Relaxed structures from a DFT study of the ligand transfer F* + Sn(acac)2 → acac* + SnF(acac), which hands acac to a top Sn atom (originally bonded to 6 F) on SnF4(001)

They can include metastable forms and reference structures, such as a clean host or a free molecule. Learned potentials proposed many of the starting structures, and made any amorphous part.

A slab (120 F and 30 Sn atoms), relaxed in r2SCAN+rVV10 with the first 40 atoms held:
150
Lattice="12.8433 0 0 0.0001 12.8432 0 0 0 32.5" pbc="T T F"
F 6.421 -0.001 6
F 2.568 1.284 6
F 11.558 2.568 6.001
F 7.705 3.852 6
F 3.853 5.136 6
F 0 6.421 6
F 8.99 7.705 6
F 5.137 8.99 6
F 1.284 10.274 6
F 10.274 11.558 6
Sn 6.421 -0.001 7.871
F 4.495 0.642 7.852
F 10.916 0.641 7.852
Sn 2.568 1.284 7.872
F 0.641 1.926 7.852
F 7.064 1.926 7.852
Sn 11.558 2.568 7.872
F 3.21 3.21 7.852
F 9.632 3.211 7.852
Sn 7.705 3.852 7.872
F 5.779 4.495 7.852
F 12.201 4.494 7.852
Sn 3.852 5.137 7.872
F 1.926 5.779 7.852
F 8.348 5.779 7.852
Sn -0.001 6.421 7.871
F 4.495 7.063 7.852
F 10.916 7.063 7.852
Sn 8.99 7.705 7.872
F 0.642 8.347 7.852
F 7.063 8.348 7.852
Sn 5.137 8.989 7.872
F 3.21 9.632 7.852
F 9.633 9.632 7.852
Sn 1.284 10.274 7.872
F 5.779 10.916 7.852
F 12.201 10.916 7.852
Sn 10.274 11.558 7.872
F 1.927 12.2 7.852
F 8.348 12.2 7.852
F 0 -0.001 9.816
F 6.421 0 9.761
F 2.568 1.284 9.761
F 8.99 1.284 9.816
F 5.137 2.568 9.816
F 11.558 2.568 9.761
F 1.284 3.852 9.816
F 7.705 3.852 9.761
F 3.852 5.137 9.761
F 10.275 5.137 9.816
F 0 6.421 9.761
F 6.421 6.421 9.816
F 2.569 7.705 9.816
F 8.99 7.705 9.761
F 5.137 8.99 9.761
F 11.558 8.99 9.816
F 1.284 10.274 9.761
F 7.706 10.274 9.816
F 3.853 11.559 9.816
F 10.274 11.558 9.761
Sn 0 -0.001 11.706
F 4.495 0.642 11.706
F 10.916 0.641 11.706
Sn 8.99 1.284 11.706
F 0.642 1.926 11.706
F 7.064 1.926 11.705
Sn 5.137 2.568 11.706
F 3.21 3.21 11.706
F 9.633 3.21 11.706
Sn 1.284 3.852 11.706
F 5.779 4.495 11.705
F 12.201 4.495 11.706
Sn 10.275 5.137 11.706
F 1.926 5.779 11.706
F 8.348 5.779 11.705
Sn 6.421 6.421 11.706
F 4.495 7.063 11.706
F 10.916 7.063 11.705
Sn 2.569 7.705 11.706
F 0.642 8.347 11.705
F 7.064 8.347 11.706
Sn 11.559 8.99 11.706
F 3.21 9.632 11.705
F 9.632 9.632 11.706
Sn 7.706 10.274 11.706
F 5.779 10.916 11.706
F 12.201 10.916 11.706
Sn 3.853 11.558 11.706
F 1.926 12.201 11.705
F 8.347 12.201 11.705
F 0 -0.001 13.596
F 6.422 0 13.65
F 2.568 1.283 13.65
F 8.99 1.284 13.596
F 5.137 2.568 13.596
F 11.559 2.569 13.65
F 1.284 3.852 13.596
F 7.705 3.852 13.65
F 3.853 5.137 13.65
F 10.274 5.137 13.596
F 0 6.42 13.649
F 6.422 6.421 13.596
F 2.568 7.705 13.596
F 8.99 7.706 13.65
F 5.137 8.989 13.65
F 11.559 8.989 13.595
F 1.284 10.275 13.649
F 7.706 10.274 13.596
F 3.853 11.558 13.596
F 10.274 11.558 13.649
Sn 6.421 0 15.539
Sn 2.568 1.284 15.539
Sn 11.558 2.568 15.539
Sn 7.706 3.853 15.539
Sn 3.853 5.137 15.539
Sn 0 6.421 15.539
Sn 8.99 7.706 15.539
Sn 5.137 8.99 15.539
Sn 1.284 10.274 15.539
Sn 10.274 11.559 15.539
F 4.495 0.642 15.559
F 10.916 0.642 15.558
F 0.642 1.926 15.56
F 7.063 1.926 15.56
F 3.21 3.21 15.558
F 9.632 3.211 15.559
F 5.779 4.495 15.559
F 12.201 4.495 15.56
F 1.926 5.779 15.559
F 8.348 5.779 15.559
F 4.495 7.063 15.56
F 10.917 7.063 15.559
F 0.642 8.348 15.558
F 7.063 8.348 15.559
F 3.21 9.632 15.56
F 9.632 9.632 15.56
F 5.779 10.916 15.558
F 12.201 10.916 15.558
F 1.926 12.201 15.56
F 8.348 12.201 15.56
F 2.57 1.284 17.411
F 11.558 2.567 17.411
F 7.707 3.853 17.411
F 3.852 5.136 17.411
F 0 6.423 17.411
F 8.99 7.705 17.411
F 5.137 8.991 17.411
F 1.283 10.273 17.41
F 10.276 11.559 17.41
F 6.42 12.841 17.411

A slab (10 C, 120 F, 14 H, 4 O and 31 Sn atoms), relaxed in r2SCAN+rVV10 with the first 40 atoms held:
179
Lattice="12.8433 0 0 0.0001 12.8432 0 0 0 32.5" pbc="T T F"
F 6.421 -0.001 6
F 2.568 1.284 6
F 11.558 2.568 6.001
F 7.705 3.852 6
F 3.853 5.136 6
F 0 6.421 6
F 8.99 7.705 6
F 5.137 8.99 6
F 1.284 10.274 6
F 10.274 11.558 6
Sn 6.421 -0.001 7.871
F 4.495 0.642 7.852
F 10.916 0.641 7.852
Sn 2.568 1.284 7.872
F 0.641 1.926 7.852
F 7.064 1.926 7.852
Sn 11.558 2.568 7.872
F 3.21 3.21 7.852
F 9.632 3.211 7.852
Sn 7.705 3.852 7.872
F 5.779 4.495 7.852
F 12.201 4.494 7.852
Sn 3.852 5.137 7.872
F 1.926 5.779 7.852
F 8.348 5.779 7.852
Sn -0.001 6.421 7.871
F 4.495 7.063 7.852
F 10.916 7.063 7.852
Sn 8.99 7.705 7.872
F 0.642 8.347 7.852
F 7.063 8.348 7.852
Sn 5.137 8.989 7.872
F 3.21 9.632 7.852
F 9.633 9.632 7.852
Sn 1.284 10.274 7.872
F 5.779 10.916 7.852
F 12.201 10.916 7.852
Sn 10.274 11.558 7.872
F 1.927 12.2 7.852
F 8.348 12.2 7.852
F 0 0.002 9.816
F 6.421 -0.001 9.763
F 2.566 1.285 9.762
F 8.994 1.28 9.8
F 5.136 2.575 9.803
F 11.559 2.569 9.763
F 1.283 3.852 9.815
F 7.707 3.853 9.762
F 3.851 5.137 9.762
F 10.277 5.14 9.81
F 0 6.421 9.762
F 6.42 6.417 9.812
F 2.568 7.707 9.817
F 8.99 7.705 9.762
F 5.136 8.987 9.762
F 11.559 8.986 9.816
F 1.283 10.273 9.762
F 7.709 10.273 9.803
F 3.848 11.552 9.805
F 10.276 11.557 9.762
F 4.479 0.646 11.685
F 10.918 0.643 11.712
Sn 8.991 1.283 11.69
F 0.644 1.925 11.715
F 7.067 1.935 11.69
Sn 5.137 2.567 11.694
F 3.213 3.214 11.712
F 9.637 3.208 11.701
Sn 1.285 3.852 11.706
F 5.772 4.495 11.714
F 12.202 4.496 11.713
Sn 10.275 5.136 11.7
F 1.929 5.778 11.712
F 8.349 5.781 11.706
Sn 6.421 6.42 11.703
F 4.495 7.062 11.71
F 10.92 7.062 11.719
Sn 2.569 7.704 11.708
F 0.643 8.346 11.717
F 7.064 8.346 11.701
Sn 11.56 8.99 11.706
F 3.207 9.633 11.719
F 9.631 9.627 11.711
Sn 7.705 10.271 11.694
F 5.775 10.902 11.694
F 12.207 10.914 11.704
Sn 3.853 11.558 11.697
F 1.926 12.196 11.712
F 8.357 12.196 11.705
Sn 0 12.841 11.707
F 6.384 0.008 13.538
F 2.582 1.272 13.633
F 8.978 1.286 13.587
F 5.139 2.555 13.592
F 11.555 2.57 13.636
F 1.29 3.848 13.602
F 7.712 3.861 13.611
F 3.845 5.147 13.649
F 10.271 5.134 13.596
F 0.027 6.412 13.643
F 6.421 6.423 13.6
F 2.574 7.708 13.605
F 8.968 7.711 13.632
F 5.152 8.972 13.644
F 11.561 8.988 13.603
F 1.262 10.286 13.649
F 7.694 10.275 13.591
F 10.318 11.54 13.625
F 3.863 11.563 13.595
F 0.006 12.842 13.604
Sn 6.421 0.003 15.429
Sn 2.566 1.284 15.522
F 7.05 1.935 15.537
Sn 11.558 2.566 15.526
Sn 7.709 3.855 15.5
Sn 3.857 5.134 15.537
Sn 0.003 6.417 15.531
F 10.921 7.054 15.53
Sn 8.996 7.703 15.521
Sn 5.138 8.99 15.533
Sn 1.278 10.272 15.537
Sn 10.268 11.557 15.517
F 8.343 12.202 15.453
F 4.494 0.633 15.617
F 10.922 0.639 15.569
F 0.643 1.926 15.559
F 3.219 3.207 15.57
F 9.63 3.209 15.569
F 5.783 4.496 15.552
F 12.207 4.491 15.57
F 1.934 5.777 15.608
F 8.342 5.779 15.564
F 4.5 7.061 15.603
F 0.641 8.346 15.576
F 7.065 8.344 15.623
F 3.209 9.637 15.553
F 9.636 9.623 15.572
F 5.771 10.92 15.563
F 12.196 10.917 15.645
F 1.929 12.198 15.594
F 6.552 12.819 17.336
F 2.544 1.307 17.408
F 11.561 2.563 17.406
F 7.692 3.847 17.387
F 3.894 5.105 17.42
F 12.823 6.425 17.409
F 9.053 7.659 17.4
F 5.093 9.023 17.418
F 1.318 10.257 17.42
F 10.136 11.596 17.403
H 3.474 11.138 18.54
H 6.256 7.763 19.151
O 7.699 9.893 19.347
H 2.572 12.469 19.305
H 6.516 3.645 19.408
H 7.913 7.228 19.365
C 3.391 11.767 19.43
H 3.874 1.546 19.544
Sn 7.735 12.08 19.567
C 4.781 0.99 19.73
C 4.701 12.441 19.669
O 5.692 11.639 19.821
C 7.068 7.693 19.876
H 4.852 3.589 20.036
C 5.936 1.718 20.06
C 5.863 3.21 20.168
O 7.077 1.203 20.303
C 7.453 9.079 20.294
H 3.181 11.087 20.258
H 6.766 7.079 20.721
H 6.255 3.517 21.139
O 8.106 11.698 21.602
C 7.551 9.375 21.666
C 7.914 10.592 22.231
H 7.371 8.558 22.35
C 8.109 10.698 23.712
H 9.127 11.039 23.91
H 7.437 11.462 24.108
H 7.936 9.755 24.223

A slab (10 C, 120 F, 14 H, 4 O and 31 Sn atoms), relaxed in r2SCAN+rVV10 with the first 40 atoms held:
179
Lattice="12.8433 0 0 0.0001 12.8432 0 0 0 32.5" pbc="T T F"
F 6.421 -0.001 6
F 2.568 1.284 6
F 11.558 2.568 6.001
F 7.705 3.852 6
F 3.853 5.136 6
F 0 6.421 6
F 8.99 7.705 6
F 5.137 8.99 6
F 1.284 10.274 6
F 10.274 11.558 6
Sn 6.421 -0.001 7.871
F 4.495 0.642 7.852
F 10.916 0.641 7.852
Sn 2.568 1.284 7.872
F 0.641 1.926 7.852
F 7.064 1.926 7.852
Sn 11.558 2.568 7.872
F 3.21 3.21 7.852
F 9.632 3.211 7.852
Sn 7.705 3.852 7.872
F 5.779 4.495 7.852
F 12.201 4.494 7.852
Sn 3.852 5.137 7.872
F 1.926 5.779 7.852
F 8.348 5.779 7.852
Sn -0.001 6.421 7.871
F 4.495 7.063 7.852
F 10.916 7.063 7.852
Sn 8.99 7.705 7.872
F 0.642 8.347 7.852
F 7.063 8.348 7.852
Sn 5.137 8.989 7.872
F 3.21 9.632 7.852
F 9.633 9.632 7.852
Sn 1.284 10.274 7.872
F 5.779 10.916 7.852
F 12.201 10.916 7.852
Sn 10.274 11.558 7.872
F 1.927 12.2 7.852
F 8.348 12.2 7.852
F 0 0.003 9.815
F 6.421 -0.001 9.763
F 2.566 1.285 9.763
F 8.994 1.281 9.795
F 5.134 2.576 9.8
F 11.558 2.569 9.763
F 1.283 3.852 9.814
F 7.707 3.854 9.763
F 3.85 5.138 9.763
F 10.278 5.141 9.807
F 0 6.421 9.763
F 6.419 6.417 9.81
F 2.567 7.709 9.815
F 8.99 7.705 9.763
F 5.135 8.988 9.763
F 11.558 8.985 9.813
F 1.283 10.273 9.763
F 7.708 10.274 9.798
F 3.846 11.552 9.801
F 10.275 11.557 9.763
Sn -0.001 -0.001 11.706
F 4.476 0.648 11.683
F 10.917 0.645 11.713
Sn 8.99 1.284 11.686
F 0.644 1.926 11.717
F 7.066 1.937 11.686
Sn 5.136 2.568 11.692
F 3.212 3.216 11.715
F 9.637 3.209 11.702
Sn 1.284 3.853 11.705
F 5.77 4.497 11.715
F 12.202 4.497 11.716
Sn 10.274 5.137 11.698
F 1.928 5.779 11.713
F 8.348 5.781 11.706
Sn 6.42 6.421 11.701
F 4.494 7.063 11.713
F 10.919 7.063 11.721
Sn 2.568 7.705 11.707
F 0.642 8.348 11.718
F 7.062 8.347 11.701
Sn 11.559 8.991 11.704
F 3.205 9.635 11.724
F 9.63 9.629 11.71
Sn 7.705 10.273 11.689
F 5.773 10.902 11.693
F 12.205 10.915 11.704
Sn 3.852 11.56 11.693
F 1.925 12.197 11.714
F 8.359 12.196 11.702
F 6.384 0.013 13.519
F 0.005 0 13.605
F 2.582 1.277 13.632
F 8.974 1.286 13.585
F 5.141 2.552 13.592
F 11.556 2.567 13.634
F 1.29 3.849 13.604
F 7.705 3.857 13.604
F 3.844 5.148 13.65
F 10.267 5.134 13.596
F 0.029 6.414 13.639
F 6.421 6.422 13.6
F 2.572 7.708 13.605
F 8.961 7.716 13.624
F 5.154 8.97 13.632
F 11.557 8.991 13.603
F 1.252 10.289 13.644
F 7.694 10.281 13.589
F 10.318 11.543 13.622
F 3.865 11.569 13.593
Sn 6.417 0.003 15.41
Sn 2.564 1.287 15.52
F 7.045 1.932 15.55
Sn 11.556 2.569 15.522
Sn 7.707 3.855 15.493
Sn 3.855 5.138 15.538
Sn 0 6.42 15.527
F 10.918 7.057 15.521
Sn 8.993 7.705 15.512
Sn 5.134 8.993 15.521
F 3.206 9.64 15.539
Sn 1.276 10.274 15.532
Sn 10.266 11.56 15.513
F 8.34 12.208 15.453
F 4.496 0.634 15.623
F 10.922 0.639 15.576
F 0.641 1.928 15.57
F 3.219 3.209 15.58
F 9.626 3.206 15.561
F 5.782 4.496 15.558
F 12.204 4.493 15.569
F 1.932 5.781 15.617
F 8.338 5.781 15.565
F 4.501 7.064 15.608
F 0.639 8.349 15.581
F 7.062 8.346 15.631
F 9.629 9.629 15.573
F 5.773 10.923 15.55
F 1.928 12.201 15.592
F 12.191 10.919 15.659
F 6.548 12.798 17.33
F 2.547 1.3 17.409
F 11.55 2.568 17.404
F 7.699 3.846 17.382
F 3.897 5.109 17.423
F 12.81 6.428 17.407
F 9.064 7.665 17.394
F 5.077 9.044 17.407
F 1.327 10.263 17.417
F 10.115 11.602 17.402
H 3.369 11.188 18.624
H 6.22 7.796 19.066
H 6.518 3.676 19.323
H 7.878 7.261 19.272
O 7.633 9.933 19.251
H 2.52 12.547 19.397
C 3.332 11.834 19.503
Sn 7.668 12.098 19.503
H 3.857 1.608 19.56
C 4.763 1.041 19.716
C 4.658 12.494 19.678
C 7.036 7.727 19.787
O 5.645 11.678 19.805
C 5.935 1.756 19.993
H 4.875 3.637 20.008
C 5.886 3.247 20.105
O 7.088 1.233 20.187
C 7.426 9.109 20.202
H 3.146 11.175 20.354
H 6.741 7.114 20.636
H 6.315 3.547 21.063
O 8.105 11.724 21.517
C 7.567 9.396 21.572
C 7.938 10.608 22.14
H 7.414 8.571 22.253
C 8.174 10.702 23.615
H 9.198 11.04 23.788
H 7.514 11.463 24.036
H 8.014 9.754 24.121

A slab (10 C, 120 F, 14 H, 4 O and 31 Sn atoms), relaxed in r2SCAN+rVV10 with the first 40 atoms held:
179
Lattice="12.8433 0 0 0.0001 12.8432 0 0 0 32.5" pbc="T T F"
F 6.421 -0.001 6
F 2.568 1.284 6
F 11.558 2.568 6.001
F 7.705 3.852 6
F 3.853 5.136 6
F 0 6.421 6
F 8.99 7.705 6
F 5.137 8.99 6
F 1.284 10.274 6
F 10.274 11.558 6
Sn 6.421 -0.001 7.871
F 4.495 0.642 7.852
F 10.916 0.641 7.852
Sn 2.568 1.284 7.872
F 0.641 1.926 7.852
F 7.064 1.926 7.852
Sn 11.558 2.568 7.872
F 3.21 3.21 7.852
F 9.632 3.211 7.852
Sn 7.705 3.852 7.872
F 5.779 4.495 7.852
F 12.201 4.494 7.852
Sn 3.852 5.137 7.872
F 1.926 5.779 7.852
F 8.348 5.779 7.852
Sn -0.001 6.421 7.871
F 4.495 7.063 7.852
F 10.916 7.063 7.852
Sn 8.99 7.705 7.872
F 0.642 8.347 7.852
F 7.063 8.348 7.852
Sn 5.137 8.989 7.872
F 3.21 9.632 7.852
F 9.633 9.632 7.852
Sn 1.284 10.274 7.872
F 5.779 10.916 7.852
F 12.201 10.916 7.852
Sn 10.274 11.558 7.872
F 1.927 12.2 7.852
F 8.348 12.2 7.852
F 0.005 -0.001 9.811
F 6.419 0.001 9.762
F 2.568 1.285 9.763
F 8.987 1.289 9.81
F 5.137 2.567 9.812
F 11.56 2.569 9.762
F 1.283 3.853 9.818
F 7.704 3.852 9.762
F 3.852 5.136 9.763
F 10.277 5.132 9.811
F 0 6.42 9.762
F 6.418 6.421 9.805
F 2.569 7.702 9.811
F 8.99 7.704 9.763
F 5.136 8.99 9.762
F 11.559 8.989 9.799
F 1.284 10.273 9.763
F 7.706 10.271 9.8
F 3.848 11.562 9.813
F 10.275 11.558 9.763
Sn -0.001 0 11.702
F 4.493 0.642 11.716
F 10.921 0.656 11.697
Sn 8.991 1.283 11.701
F 0.642 1.926 11.715
F 7.064 1.928 11.715
Sn 5.137 2.567 11.702
F 3.21 3.207 11.713
F 9.634 3.208 11.716
Sn 1.284 3.852 11.709
F 5.776 4.496 11.709
F 12.199 4.489 11.718
Sn 10.274 5.136 11.702
F 1.926 5.778 11.714
F 8.345 5.771 11.696
Sn 6.422 6.42 11.696
F 4.495 7.062 11.712
F 10.924 7.06 11.704
Sn 2.568 7.705 11.702
F 0.641 8.345 11.708
F 7.056 8.35 11.704
Sn 11.559 8.989 11.69
F 3.212 9.631 11.704
F 9.63 9.627 11.7
Sn 7.704 10.275 11.691
F 5.779 10.918 11.7
F 12.21 10.913 11.703
Sn 3.852 11.558 11.705
F 1.928 12.206 11.719
F 8.337 12.204 11.693
F 8.99 1.275 13.599
F 5.141 2.567 13.599
F 1.283 3.85 13.605
F 7.711 3.868 13.63
F 3.843 5.124 13.639
F 10.271 5.136 13.599
F 0.005 6.416 13.64
F 6.42 6.422 13.593
F 2.573 7.706 13.598
F 8.979 7.669 13.592
F 5.131 9.02 13.629
F 11.555 8.993 13.586
F 1.316 10.265 13.631
F 7.705 10.279 13.589
F 3.862 11.557 13.602
F 10.263 11.595 13.56
F 6.426 12.825 13.635
F 12.832 12.841 13.599
F 2.555 1.294 13.652
F 11.557 2.55 13.665
Sn 6.423 0.008 15.524
Sn 2.567 1.284 15.54
Sn 7.703 3.861 15.518
Sn 3.849 5.138 15.526
Sn 12.84 6.42 15.528
F 4.489 7.065 15.535
Sn 8.989 7.707 15.481
F 7.062 8.346 15.538
Sn 5.138 8.989 15.516
F 9.621 9.625 15.466
Sn 1.285 10.273 15.521
F 12.207 10.923 15.509
Sn 10.273 11.554 15.453
F 4.495 0.639 15.555
F 10.905 0.638 15.633
F 0.637 1.919 15.614
F 7.069 1.936 15.551
Sn 11.554 2.566 15.555
F 3.21 3.212 15.59
F 9.625 3.215 15.579
F 5.779 4.498 15.563
F 12.201 4.492 15.573
F 1.924 5.776 15.584
F 8.345 5.786 15.59
F 10.911 7.059 15.552
F 0.646 8.344 15.563
F 3.218 9.639 15.605
F 5.783 10.918 15.631
F 1.933 12.199 15.572
F 8.346 12.201 15.601
F 6.415 0.083 17.407
F 2.597 1.268 17.419
F 11.529 2.605 17.436
F 7.698 3.864 17.404
F 3.877 5.159 17.405
F 12.821 6.428 17.407
F 8.999 7.765 17.368
F 5.159 8.925 17.398
F 1.242 10.281 17.402
F 10.306 11.379 17.36
H 5.617 11.201 18.753
H 7.994 1.959 19.141
H 9.628 2.561 19.358
O 8.093 10.874 19.378
H 8.829 6.134 19.471
O 9.899 0.075 19.663
C 7.142 10.073 19.716
C 5.783 10.691 19.701
Sn 10.138 10.737 19.801
C 8.783 2.117 19.883
H 4.995 9.964 19.877
C 7.303 8.741 20.084
C 8.526 8.073 20.236
H 6.402 8.16 20.219
O 9.676 8.62 20.229
C 9.169 0.778 20.429
C 8.532 6.585 20.422
H 5.756 11.462 20.476
H 8.407 2.792 20.65
H 7.552 6.201 20.696
H 9.278 6.304 21.164
C 8.714 0.386 21.701
O 9.633 11.027 21.841
H 8.132 1.109 22.253
C 8.993 12.025 22.341
C 8.53 11.805 23.748
H 7.894 10.918 23.779
H 7.988 12.659 24.146
H 9.396 11.596 24.38

A slab (5 C, 119 F, 7 H, 2 O and 30 Sn atoms), relaxed in r2SCAN+rVV10 with the first 40 atoms held:
163
Lattice="12.8433 0 0 0.0001 12.8432 0 0 0 32.5" pbc="T T F"
F 6.421 -0.001 6
F 2.568 1.284 6
F 11.558 2.568 6.001
F 7.705 3.852 6
F 3.853 5.136 6
F 0 6.421 6
F 8.99 7.705 6
F 5.137 8.99 6
F 1.284 10.274 6
F 10.274 11.558 6
Sn 6.421 -0.001 7.871
F 4.495 0.642 7.852
F 10.916 0.641 7.852
Sn 2.568 1.284 7.872
F 0.641 1.926 7.852
F 7.064 1.926 7.852
Sn 11.558 2.568 7.872
F 3.21 3.21 7.852
F 9.632 3.211 7.852
Sn 7.705 3.852 7.872
F 5.779 4.495 7.852
F 12.201 4.494 7.852
Sn 3.852 5.137 7.872
F 1.926 5.779 7.852
F 8.348 5.779 7.852
Sn -0.001 6.421 7.871
F 4.495 7.063 7.852
F 10.916 7.063 7.852
Sn 8.99 7.705 7.872
F 0.642 8.347 7.852
F 7.063 8.348 7.852
Sn 5.137 8.989 7.872
F 3.21 9.632 7.852
F 9.633 9.632 7.852
Sn 1.284 10.274 7.872
F 5.779 10.916 7.852
F 12.201 10.916 7.852
Sn 10.274 11.558 7.872
F 1.927 12.2 7.852
F 8.348 12.2 7.852
F 0.006 0 9.797
F 2.574 1.283 9.761
F 8.965 1.278 9.805
F 11.556 2.57 9.761
F 1.291 3.85 9.818
F 7.706 3.849 9.761
F 3.854 5.13 9.761
F 10.278 5.145 9.805
F 0 6.419 9.761
F 6.419 6.412 9.818
F 2.563 7.69 9.808
F 8.987 7.71 9.761
F 5.138 8.994 9.762
F 11.561 8.99 9.811
F 1.288 10.274 9.761
F 7.695 10.289 9.818
F 3.872 11.57 9.808
F 10.265 11.559 9.762
F 6.421 12.842 9.762
F 5.148 2.548 9.867
Sn 0 -0.001 11.688
F 10.923 0.639 11.655
Sn 8.998 1.285 11.693
F 0.645 1.926 11.7
F 3.217 3.209 11.723
F 9.631 3.219 11.681
Sn 1.288 3.848 11.708
F 5.785 4.487 11.721
F 12.206 4.497 11.702
Sn 10.278 5.14 11.695
F 1.927 5.775 11.71
F 8.35 5.782 11.702
Sn 6.42 6.416 11.709
F 4.489 7.047 11.696
F 10.918 7.066 11.698
Sn 2.567 7.7 11.698
F 0.639 8.344 11.705
F 7.055 8.345 11.693
Sn 11.558 8.992 11.702
F 3.2 9.622 11.666
F 9.632 9.631 11.69
Sn 7.703 10.273 11.706
F 5.784 10.942 11.749
F 12.208 10.913 11.688
Sn 3.847 11.551 11.696
F 1.923 12.21 11.682
F 8.318 12.212 11.748
F 4.502 0.631 11.76
F 7.068 1.914 11.763
Sn 5.142 2.558 11.758
F 12.829 0.015 13.578
F 9.112 1.313 13.571
F 11.598 2.593 13.649
F 1.298 3.866 13.599
F 10.285 5.147 13.585
F 6.419 6.42 13.6
F 2.555 7.711 13.59
F 5.1 8.935 13.617
F 11.545 8.975 13.593
F 7.721 10.23 13.591
F 3.752 11.48 13.573
F 10.321 11.536 13.615
F 2.564 1.305 13.663
F 5.12 2.615 13.651
F 7.711 3.881 13.656
F 3.868 5.162 13.657
F 12.841 6.421 13.66
F 8.983 7.687 13.651
F 1.212 10.291 13.661
F 6.307 0.19 13.913
F 5.76 10.943 15.408
F 8.315 12.234 15.389
F 7.509 1.85 15.539
Sn 11.578 2.573 15.536
Sn 7.737 3.835 15.545
Sn 3.874 5.154 15.541
Sn 12.842 6.429 15.546
Sn 8.967 7.713 15.537
Sn 5.119 9.058 15.502
Sn 1.227 10.301 15.548
Sn 10.197 11.587 15.501
F 4.276 0.217 15.561
F 10.924 0.65 15.557
Sn 2.58 1.271 15.553
F 0.672 1.973 15.594
F 3.253 3.205 15.594
F 9.72 3.376 15.592
F 5.795 4.471 15.601
F 12.254 4.492 15.602
F 1.941 5.792 15.584
F 8.314 5.79 15.604
F 10.898 7.049 15.589
F 4.499 7.096 15.616
F 0.619 8.359 15.573
F 7.036 8.351 15.572
F 9.613 9.635 15.568
F 3.168 9.661 15.561
F 12.119 10.894 15.638
F 1.721 12.262 15.612
Sn 6.366 0.094 15.815
O 5.653 1.533 17.143
F 2.589 1.32 17.439
F 11.56 2.532 17.414
F 7.702 3.846 17.431
F 3.865 5.147 17.422
F 0.008 6.443 17.422
F 8.966 7.735 17.416
F 5.133 9.116 17.387
F 1.275 10.268 17.425
F 10.109 11.628 17.385
O 6.894 11.892 17.461
C 5.67 1.529 18.434
H 5.588 3.62 18.699
C 6.767 12.178 18.72
H 4.029 2.813 18.751
C 5.072 2.731 19.065
C 6.196 0.497 19.213
H 6.79 10.179 19.383
H 8.36 10.967 19.375
C 7.303 11.117 19.61
H 5.13 2.688 20.149
H 6.151 0.613 20.285
H 7.183 11.367 20.66
